DFT results

Task: estimate the DFT-HSE06 result for Sr3GeSe4 in Pmm2.
Answer: calculated VBM–CBM gap 1.71 eV